{"formula": "reaction Ru(CH2CHCHCH2)(PhEt)* + O* → Ru(CH2CHCHCH)(PhEt)* + OH* on Ru(10-15)", "case": "PhEt: ethylbenzene", "xc": "harmonic transition-state theory on r²SCAN+rVV10//rev-vdW-DF2", "remark": "the same calculation in rev-vdW-DF2 missed its lab check on barriers; an adsorbate's ring lies on the surface, and has nearly left its metal; a lower path, on which other bonds change too, may exist; a much lower path may exist; further bonds break past the saddle", "log10 of the reverse reaction rate per site in s⁻¹ at unit coverages and 300 °C": -17.2}
{"formula": "bare (100) facet of MgO", "case": "reaction Mg* + 2 HCl(g) + CH3CN(g) → Mg vacancy holding 2 H + MgCl2(CH3CN)(g) at a top Mg atom (originally bonded to 5 O), surface unit cell of 1.41 nm²", "xc": "ωB97M-V//r²SCAN+rVV10", "remark": "not checked against measurements", "overall reaction energy per atom removed [eV]": 0.00}
{"formula": "rhombohedral lanthanum aluminium oxide", "sg": "R-3c, no. 167", "case": "Zr substituting for La (Zr(La))", "xc": "HSE06 hybrid DFT", "remark": "less sure for a partly filled d or f shell; r2SCAN misplaces the host's 4f levels; a charge may not be stable; the host's gap may be too narrow; this method missed its lab check", "(0/1-) acceptor level above the valence band [eV]": 5.41, "(0/1-) acceptor level below the conduction band [eV]": 0.07}
{"formula": "a-InGaO (In:Ga = 1:1)", "case": "Ga atom (bonded to 5 O; to 4 O without the defect; 3.98 Å from the defect) at an O vacancy (charge +2; the missing O was bonded to 1 In and 2 Ga; nearest metals Ga at 1.7 Å, Ga at 1.8 Å, In at 2.1 Å, Ga at 2.9 Å and Ga at 3.2 Å)", "xc": "LAK on r²SCAN geometries", "remark": "such values missed their lab check; a learned potential made the glass; includes a lasting rearrangement of the glass; the sign means little, as η is near 1", "⁷¹Ga C_Q [MHz]": 12.1}